Relaxed structures from a DFT study of these cases:
- the Mn-Mn pair (Mn on Cu's site) in CuAl2 (I4/mcm); θ phase structure, 96-site supercell
- Mn on Cu's site in CuAl2 (I4/mcm); θ phase structure, 96-site supercell

They can include metastable forms, forms that only their symmetry keeps from distorting, and reference structures, such as a clean host or a free molecule. Many lattices were held, and may come from another functional. Learned potentials proposed many of the starting structures, and made any amorphous part.

A supercell with Mn in place of Cu and Mn in place of Cu (64 Al, 30 Cu and 2 Mn atoms, net moment 6.2 μB), relaxed in r2SCAN:
96
Lattice="0 -11.9845 0 11.9845 0 0 -5.9923 -5.9923 9.5887" pbc="T T T"
Al 3.946 -11.017 0
Al 9.956 -11.007 0
Al 0.967 -9.938 0
Al 6.947 -9.946 0
Al 5.025 -8.039 0
Al 11.03 -8.031 0
Al 2.047 -6.959 0
Al 8.021 -6.97 0
Al 3.953 -5.038 0
Al 9.954 -5.011 0
Al 0.977 -3.964 0
Al 6.973 -3.962 0
Al 5.015 -2.029 0
Al 11.004 -2.031 0
Al 2.039 -0.954 0
Al 8.023 -0.981 0
Cu 0.009 -11.972 1.196
Cu 5.98 -11.976 1.196
Cu 2.996 -8.988 1.195
Cu 8.988 -8.988 1.203
Cu 0.012 -6.001 1.196
Cu 5.983 -6.004 1.196
Cu 2.996 -2.996 1.203
Mn 8.988 -2.996 1.218
Al 3.948 -12.929 2.411
Al 9.956 -12.947 2.417
Al 2.043 -11.03 2.379
Al 8.029 -11.025 2.406
Al -0.945 -9.94 2.411
Al 5.038 -9.941 2.379
Al 0.954 -8.035 2.379
Al 6.937 -8.036 2.411
Al 9.948 -6.952 2.406
Al 3.949 -6.947 2.379
Al 2.044 -5.048 2.411
Al 8.02 -5.03 2.417
Al -0.962 -3.964 2.417
Al 5.033 -3.955 2.406
Al 0.959 -2.037 2.406
Al 6.955 -2.028 2.417
Cu 0.001 -11.997 3.594
Cu 6.004 -11.984 3.594
Cu 2.996 -8.988 3.576
Cu 8.988 -8.988 3.601
Cu -0.012 -5.993 3.594
Cu 5.991 -5.98 3.594
Cu 2.996 -2.996 3.601
Cu 8.988 -2.996 3.644
Al -0.949 -14.019 4.832
Al 5.054 -14.033 4.782
Al 2.048 -12.923 4.807
Al 8.026 -12.933 4.832
Al -2.048 -11.046 4.782
Al 3.958 -11.036 4.756
Al 0.948 -9.951 4.756
Al 6.931 -9.936 4.807
Al -0.938 -8.041 4.807
Al 5.044 -8.026 4.756
Al 2.034 -6.941 4.756
Al 8.041 -6.931 4.782
Al 3.944 -5.054 4.807
Al -2.034 -5.044 4.832
Al 6.941 -3.958 4.832
Al 0.938 -3.944 4.782
Cu 2.996 -8.988 5.945
Cu -2.996 -14.981 6.012
Cu 2.996 -14.981 5.988
Cu -0.001 -11.972 5.995
Cu 5.98 -11.985 5.995
Cu -2.996 -8.988 5.988
Cu 0.012 -5.991 5.995
Cu 5.993 -6.004 5.995
Al -0.954 -15.934 7.209
Al 5.048 -15.933 7.178
Al 0.945 -14.029 7.178
Al 6.947 -14.028 7.209
Al -2.043 -12.939 7.209
Al 3.955 -12.944 7.183
Al -3.948 -11.04 7.178
Al 2.028 -11.022 7.172
Al 5.03 -9.956 7.172
Al -0.959 -9.948 7.183
Al 0.962 -8.02 7.172
Al 6.952 -8.029 7.183
Al 3.964 -6.955 7.172
Al -2.044 -6.937 7.178
Al -3.949 -5.038 7.209
Al 2.037 -5.033 7.183
Cu -2.996 -14.981 8.393
Cu 2.996 -14.981 8.385
Cu -0.009 -11.997 8.393
Cu 6.004 -11.994 8.393
Cu -2.996 -8.988 8.385
Mn 2.996 -8.988 8.37
Cu -0.012 -5.983 8.393
Cu 6.001 -5.98 8.393

A supercell with Mn in place of Cu and Mn in place of Cu (64 Al, 30 Cu and 2 Mn atoms, net moment 6.8 μB), relaxed in r2SCAN:
96
Lattice="0 -11.9845 0 11.9845 0 0 -5.9923 -5.9923 9.5887" pbc="T T T"
Al 3.96 -11.028 0.011
Al 6.959 -9.946 0.006
Al 2.038 -6.951 0.002
Al 9.945 -5.029 0.011
Al 11.027 -2.029 0.006
Cu 0.026 -11.963 1.199
Mn 6.015 -12.007 1.199
Cu 2.984 -8.977 1.199
Cu 9.01 -8.963 1.199
Cu 0.012 -6.004 1.199
Cu 5.971 -6.018 1.198
Cu 2.97 -3.017 1.198
Mn 8.966 -2.974 1.199
Al 3.953 -12.951 2.391
Al 9.973 -12.935 2.404
Al 2.04 -11.02 2.407
Al 8.038 -11 2.404
Al 5.035 -9.952 2.386
Al -0.953 -9.942 2.412
Al 0.959 -8.03 2.395
Al 6.955 -8.025 2.41
Al 3.947 -6.957 2.401
Al 9.953 -6.948 2.407
Al 2.032 -5.042 2.401
Al 8.022 -5.035 2.391
Al -0.963 -3.953 2.386
Al 4.989 -4 2.416
Al 6.905 -2.083 2.448
Al 0.963 -2.033 2.41
Cu 0.003 -11.99 3.6
Cu 6.005 -11.988 3.623
Cu 3.002 -8.997 3.591
Cu 8.983 -8.985 3.6
Cu -0.008 -5.986 3.591
Cu 5.995 -5.992 3.6
Cu 2.997 -2.993 3.6
Cu 8.985 -2.984 3.623
Al -0.949 -14.03 4.825
Al 5.035 -14.028 4.817
Al 2.057 -12.924 4.799
Al -2.05 -11.038 4.786
Al 3.958 -11.028 4.795
Al 0.947 -9.934 4.781
Al 6.943 -9.937 4.825
Al -0.946 -8.042 4.781
Al 5.046 -8.042 4.773
Al 2.043 -6.946 4.756
Al 8.049 -6.932 4.799
Al 3.931 -5.057 4.813
Al -2.04 -5.031 4.795
Al 6.945 -3.954 4.817
Al 0.946 -3.943 4.773
Al 8.034 -12.939 4.851
Cu -2.999 -14.986 6.008
Cu 2.991 -14.976 5.993
Cu -0.005 -11.98 5.993
Cu 5.987 -11.987 6.008
Cu -2.991 -8.993 5.993
Cu 3.001 -8.986 5.978
Cu 0.002 -5.987 5.978
Cu 5.997 -5.997 5.993
Al 0.955 -8.034 7.135
Al -0.956 -15.942 7.19
Al 5.057 -15.916 7.173
Al 0.94 -14.041 7.187
Al 6.946 -14.027 7.23
Al -2.05 -12.931 7.204
Al 3.943 -12.931 7.213
Al -3.943 -11.039 7.204
Al 2.045 -11.036 7.161
Al -0.946 -9.935 7.2
Al 5.031 -9.945 7.19
Al 6.932 -8.049 7.187
Al -2.048 -6.943 7.161
Al 3.954 -6.945 7.169
Al -3.943 -5.046 7.213
Al 2.044 -5.035 7.169
Cu -2.988 -14.987 8.395
Cu 2.993 -14.981 8.386
Cu 0.005 -11.988 8.386
Cu 5.986 -11.976 8.395
Cu -2.999 -8.983 8.386
Cu 2.984 -8.985 8.363
Cu 0.003 -6.005 8.363
Cu 5.992 -5.995 8.386
Al 2.083 -6.905 9.538
Al 4 -16.973 9.57
Al -5.028 -15.931 9.585
Al -0.965 -14.025 9.579
Al 5.042 -14.016 9.585
Al 2.033 -12.948 9.576
Al -2.043 -11.031 9.574
Al -5.036 -9.953 9.579
Al 0.95 -9.973 9.582
Al -0.984 -8.038 9.582
Al -3.959 -6.955 9.576

A supercell with Mn in place of Cu and Mn in place of Cu (64 Al, 30 Cu and 2 Mn atoms, net moment 6.5 μB), relaxed in r2SCAN:
96
Lattice="0 -11.9845 0 11.9845 0 0 -5.9923 -5.9923 9.5887" pbc="T T T"
Al 3.95 -11.027 0.023
Al 0.957 -9.942 0.023
Al 5.035 -8.035 0.023
Al 2.043 -6.95 0.023
Cu 0.021 -11.969 1.2
Cu 5.976 -11.964 1.2
Cu 2.996 -8.988 1.218
Cu 8.988 -8.988 1.2
Cu 0.016 -6.013 1.2
Cu 5.971 -6.008 1.2
Cu 2.996 -2.996 1.2
Mn 8.988 -2.996 1.164
Al 3.948 -12.931 2.396
Al 9.955 -12.943 2.369
Al 2.043 -11.034 2.416
Al 8.032 -11.03 2.41
Al -0.946 -9.94 2.396
Al 5.042 -9.942 2.416
Al 0.951 -8.035 2.416
Al 6.939 -8.037 2.396
Al 3.949 -6.943 2.416
Al 9.944 -6.947 2.41
Al 2.044 -5.046 2.396
Al 8.022 -5.033 2.369
Al -0.959 -3.962 2.369
Al 5.037 -3.952 2.41
Al 0.955 -2.04 2.41
Al 6.951 -2.03 2.369
Cu -0.012 -11.997 3.596
Cu 6.005 -11.997 3.596
Cu 2.996 -8.988 3.596
Cu 8.988 -8.988 3.596
Cu -0.012 -5.98 3.596
Cu 6.005 -5.98 3.596
Cu 2.996 -2.996 3.596
Cu 8.988 -2.996 3.596
Al -0.959 -14.014 4.823
Al 5.037 -14.025 4.781
Al 2.044 -12.931 4.795
Al 8.022 -12.943 4.823
Al -2.04 -11.03 4.781
Al 3.949 -11.034 4.775
Al 0.951 -9.942 4.775
Al 6.939 -9.94 4.795
Al -0.946 -8.037 4.795
Al 5.042 -8.035 4.775
Al 2.043 -6.943 4.775
Al 8.033 -6.947 4.781
Al -2.03 -5.033 4.823
Al 3.948 -5.046 4.795
Al 0.955 -3.952 4.781
Al 6.951 -3.962 4.823
Mn -2.996 -14.981 6.028
Cu 2.996 -14.981 5.992
Cu 0.016 -11.964 5.992
Cu 5.971 -11.969 5.992
Cu -2.996 -8.988 5.992
Cu 2.996 -8.988 5.974
Cu 0.021 -6.008 5.992
Cu 5.976 -6.013 5.992
Al -0.943 -15.946 7.206
Al 5.034 -15.936 7.194
Al 0.958 -14.025 7.194
Al 6.935 -14.015 7.206
Al -2.03 -12.928 7.206
Al 3.952 -12.934 7.199
Al -3.952 -11.027 7.194
Al 2.043 -11.027 7.169
Al -0.949 -9.944 7.199
Al 5.035 -9.942 7.169
Al 0.957 -8.035 7.169
Al 6.941 -8.032 7.199
Al -2.04 -6.95 7.194
Al 3.95 -6.95 7.169
Al -3.962 -5.049 7.206
Al 2.04 -5.043 7.199
Cu -2.996 -14.981 8.43
Cu 2.996 -14.981 8.39
Cu 0.008 -11.993 8.39
Cu 6 -11.977 8.39
Cu -2.996 -8.988 8.39
Cu 2.996 -8.988 8.35
Cu -0.008 -6 8.39
Cu 5.984 -5.984 8.39
Al 3.952 -17.019 9.586
Al 0.949 -15.937 9.581
Al 5.043 -14.025 9.581
Al 2.04 -12.942 9.586
Al -2.04 -11.035 9.581
Al 3.962 -11.041 9.574
Al 0.943 -9.954 9.574
Al -5.034 -9.944 9.586
Al -0.958 -8.033 9.586
Al 5.049 -8.023 9.574
Al -3.952 -6.941 9.581
Al 2.03 -6.935 9.574

A supercell with Mn in place of Cu and Mn in place of Cu (64 Al, 30 Cu and 2 Mn atoms), relaxed in r2SCAN:
96
Lattice="0 -11.9845 0 11.9845 0 0 -5.9923 -5.9923 9.5887" pbc="T T T"
Al 3.943 -11.016 0
Al 9.967 -10.999 0
Al 0.968 -9.935 0
Al 6.947 -9.942 0
Al 5.024 -8.042 0
Al 11.029 -8.035 0
Al 2.049 -6.961 0
Al 8.01 -6.978 0
Al 9.961 -5.076 0
Al 3.949 -5.037 0
Al 0.986 -3.975 0
Al 6.908 -3.969 0
Al 5.007 -2.018 0
Al 11.068 -2.023 0
Al 2.043 -0.955 0
Al 8.016 -0.916 0
Cu 0.017 -11.964 1.198
Cu 5.972 -11.967 1.198
Cu 2.996 -8.988 1.204
Cu 8.988 -8.988 1.204
Cu 0.021 -6.009 1.198
Cu 5.975 -6.013 1.198
Cu 2.996 -2.996 1.204
Mn 8.988 -2.996 1.163
Al 3.944 -12.928 2.411
Al 9.955 -12.944 2.39
Al 2.044 -11.026 2.39
Al 8.029 -11.023 2.404
Al -0.944 -9.936 2.411
Al 5.034 -9.94 2.39
Al 0.958 -8.036 2.39
Al 6.936 -8.041 2.411
Al 3.948 -6.951 2.39
Al 9.948 -6.954 2.404
Al 2.048 -5.048 2.411
Al 8.022 -5.032 2.39
Al -0.96 -3.963 2.39
Al 5.031 -3.956 2.404
Al 0.961 -2.036 2.404
Al 6.952 -2.03 2.39
Cu -0.002 -11.995 3.594
Cu 6.003 -11.987 3.594
Cu 2.996 -8.988 3.597
Cu 8.988 -8.988 3.6
Cu -0.01 -5.99 3.594
Cu 5.995 -5.982 3.594
Cu 2.996 -2.996 3.6
Cu 8.988 -2.996 3.606
Al -0.951 -14.022 4.818
Al 5.053 -14.033 4.785
Al 2.049 -12.923 4.804
Al 8.029 -12.936 4.818
Al -2.049 -11.046 4.785
Al 3.955 -11.033 4.771
Al 0.951 -9.947 4.771
Al 6.931 -9.936 4.804
Al -0.939 -8.041 4.804
Al 5.041 -8.029 4.771
Al 2.037 -6.944 4.771
Al 8.041 -6.931 4.785
Al 3.943 -5.053 4.804
Al -2.037 -5.041 4.818
Al 6.944 -3.955 4.818
Al 0.939 -3.943 4.785
Cu -2.996 -14.981 5.991
Cu 2.996 -14.981 5.989
Cu 0.002 -11.974 5.995
Cu 5.982 -11.982 5.995
Cu -2.996 -8.988 5.989
Cu 2.996 -8.988 5.983
Cu 0.01 -5.995 5.995
Cu 5.99 -6.003 5.995
Al -0.958 -15.933 7.199
Al 5.048 -15.929 7.178
Al 0.944 -14.033 7.178
Al 6.951 -14.029 7.199
Al -2.044 -12.943 7.199
Al 3.956 -12.946 7.184
Al -3.944 -11.041 7.178
Al 2.03 -11.025 7.198
Al 5.032 -9.955 7.198
Al -0.961 -9.948 7.184
Al 0.96 -8.022 7.198
Al 6.954 -8.029 7.184
Al 3.963 -6.952 7.198
Al -2.048 -6.936 7.178
Al -3.948 -5.034 7.199
Al 2.036 -5.031 7.184
Cu -2.996 -14.981 8.385
Cu 2.996 -14.981 8.385
Cu -0.017 -12.005 8.39
Cu 6.013 -12.002 8.39
Cu -2.996 -8.988 8.385
Mn 2.996 -8.988 8.426
Cu -0.021 -5.975 8.39
Cu 6.009 -5.972 8.39

A supercell with Mn in place of Cu and Mn in place of Cu (64 Al, 30 Cu and 2 Mn atoms), relaxed in r2SCAN:
96
Lattice="0 -11.9845 0 11.9845 0 0 -5.9923 -5.9923 9.5887" pbc="T T T"
Al 3.952 -11.024 0.021
Al 0.96 -9.944 0.021
Al 5.032 -8.033 0.021
Al 2.041 -6.952 0.021
Cu 0.022 -11.968 1.199
Cu 5.976 -11.963 1.199
Cu 2.996 -8.988 1.211
Cu 8.988 -8.988 1.199
Cu 0.016 -6.014 1.199
Cu 5.971 -6.008 1.199
Cu 2.996 -2.996 1.199
Mn 8.988 -2.996 1.176
Al 3.947 -12.929 2.394
Al 9.959 -12.943 2.372
Al 2.042 -11.03 2.414
Al 8.031 -11.029 2.408
Al -0.944 -9.94 2.394
Al 5.038 -9.943 2.414
Al 0.954 -8.034 2.414
Al 6.936 -8.037 2.394
Al 3.95 -6.946 2.414
Al 9.946 -6.948 2.408
Al 2.045 -5.048 2.394
Al 8.017 -5.034 2.372
Al -0.959 -3.967 2.372
Al 5.037 -3.954 2.408
Al 0.955 -2.039 2.408
Al 6.951 -2.025 2.372
Cu -0.009 -11.994 3.596
Cu 6.001 -11.994 3.596
Cu 2.996 -8.988 3.596
Cu 8.988 -8.988 3.596
Cu -0.009 -5.983 3.596
Cu 6.001 -5.983 3.596
Cu 2.996 -2.996 3.596
Cu 8.988 -2.996 3.596
Al -0.959 -14.01 4.82
Al 5.037 -14.023 4.783
Al 2.045 -12.929 4.798
Al 8.017 -12.943 4.82
Al -2.039 -11.029 4.783
Al 3.95 -11.03 4.777
Al 0.954 -9.943 4.777
Al 6.936 -9.94 4.798
Al -0.944 -8.037 4.798
Al 5.038 -8.034 4.777
Al 2.042 -6.946 4.777
Al 8.031 -6.948 4.783
Al -2.025 -5.034 4.82
Al 3.947 -5.048 4.798
Al 0.955 -3.954 4.783
Al 6.951 -3.967 4.82
Mn -2.996 -14.981 6.016
Cu 2.996 -14.981 5.992
Cu 0.016 -11.963 5.993
Cu 5.971 -11.968 5.993
Cu -2.996 -8.988 5.992
Cu 2.996 -8.988 5.98
Cu 0.022 -6.008 5.993
Cu 5.976 -6.014 5.993
Al -0.943 -15.947 7.204
Al 5.037 -15.935 7.193
Al 0.956 -14.026 7.193
Al 6.935 -14.015 7.204
Al -2.03 -12.928 7.204
Al 3.952 -12.933 7.199
Al -3.951 -11.029 7.193
Al 2.041 -11.024 7.17
Al -0.948 -9.944 7.199
Al 5.032 -9.944 7.17
Al 0.96 -8.033 7.17
Al 6.94 -8.033 7.199
Al 3.952 -6.952 7.17
Al -2.041 -6.948 7.193
Al -3.962 -5.049 7.204
Al 2.04 -5.044 7.199
Cu -2.996 -14.981 8.421
Cu 2.996 -14.981 8.39
Cu 0.007 -11.992 8.39
Cu 6 -11.977 8.39
Cu -2.996 -8.988 8.39
Cu 2.996 -8.988 8.359
Cu -0.007 -6 8.39
Cu 5.985 -5.985 8.39
Al 3.951 -17.021 9.587
Al 0.948 -15.936 9.582
Al 5.044 -14.025 9.582
Al 2.041 -12.94 9.587
Al -2.04 -11.036 9.582
Al 3.962 -11.041 9.577
Al 0.943 -9.954 9.577
Al -5.037 -9.943 9.587
Al -0.956 -8.034 9.587
Al 5.049 -8.022 9.577
Al -3.952 -6.94 9.582
Al 2.03 -6.935 9.577

A supercell with Mn in place of Cu and Mn in place of Cu (64 Al, 30 Cu and 2 Mn atoms), relaxed in r2SCAN:
96
Lattice="0 -11.9845 0 11.9845 0 0 -5.9923 -5.9923 9.5887" pbc="T T T"
Al 8.021 -0.967 0.017
Cu 0.02 -11.963 1.199
Mn 5.968 -11.96 1.199
Cu 2.976 -8.968 1.199
Cu 9.01 -8.969 1.199
Cu 0.02 -6.012 1.199
Cu 5.971 -6.012 1.199
Cu 2.976 -3.018 1.199
Mn 9.013 -3.02 1.199
Al 3.945 -12.953 2.401
Al 9.963 -12.944 2.398
Al 2.036 -11.014 2.406
Al 8.029 -11.01 2.398
Al -0.958 -9.947 2.407
Al 5.018 -9.926 2.399
Al 0.956 -8.033 2.399
Al 6.958 -8.018 2.412
Al 3.947 -6.955 2.402
Al 9.959 -6.953 2.406
Al 2.033 -5.042 2.402
Al 8.02 -5.043 2.401
Al -0.938 -3.971 2.399
Al 5.022 -3.966 2.414
Al 0.97 -2.03 2.412
Al 6.96 -2.029 2.381
Cu -0.001 -11.992 3.599
Cu 6 -11.984 3.616
Cu 2.993 -8.994 3.598
Cu 8.981 -8.99 3.599
Cu -0.006 -5.995 3.598
Cu 5.992 -5.984 3.6
Cu 3.005 -2.997 3.6
Cu 8.989 -2.988 3.616
Al -0.948 -14.031 4.823
Al 5.042 -14.028 4.812
Al 2.059 -12.924 4.8
Al 8.028 -12.945 4.833
Al -2.053 -11.041 4.787
Al 3.955 -11.026 4.799
Al 0.943 -9.936 4.788
Al 6.942 -9.937 4.823
Al -0.948 -8.045 4.788
Al 5.042 -8.04 4.776
Al 2.044 -6.944 4.764
Al 8.049 -6.93 4.8
Al 3.935 -5.053 4.81
Al -2.038 -5.034 4.799
Al 0.949 -3.946 4.776
Al 6.945 -3.947 4.812
Cu -2.999 -14.982 5.999
Cu 2.993 -14.977 5.993
Cu -0.003 -11.981 5.993
Cu 5.991 -11.988 5.999
Cu -2.993 -8.992 5.993
Cu 2.997 -8.985 5.987
Cu 0.003 -5.991 5.987
Cu 5.996 -5.996 5.993
Al -0.958 -15.939 7.187
Al 5.053 -15.92 7.175
Al 0.939 -14.043 7.186
Al 6.944 -14.029 7.222
Al -2.049 -12.927 7.198
Al 3.946 -12.933 7.21
Al -3.939 -11.037 7.198
Al 2.047 -11.036 7.162
Al -0.944 -9.932 7.199
Al 5.034 -9.947 7.187
Al 0.961 -8.028 7.153
Al 6.93 -8.049 7.186
Al -2.048 -6.942 7.162
Al 3.947 -6.945 7.174
Al -3.945 -5.042 7.21
Al 2.043 -5.042 7.174
Cu -2.991 -14.978 8.388
Cu 2.997 -14.989 8.386
Cu 0.007 -11.983 8.387
Cu 5.995 -11.979 8.388
Cu -2.995 -8.981 8.387
Cu 2.988 -8.989 8.37
Cu 0 -6 8.37
Cu 5.984 -5.992 8.386
Al -2.058 -17.002 9.587
Al 3.966 -17.007 9.571
Al -5.03 -15.931 9.584
Al 0.969 -15.93 9.585
Al -0.971 -14.02 9.58
Al 5.042 -14.018 9.584
Al 2.03 -12.954 9.574
Al -3.952 -12.94 9.587
Al -2.038 -11.026 9.579
Al 3.971 -11.047 9.587
Al -5.032 -9.959 9.58
Al 0.959 -9.963 9.588
Al -0.975 -8.029 9.588
Al 5.043 -8.02 9.585
Al -3.966 -6.958 9.574
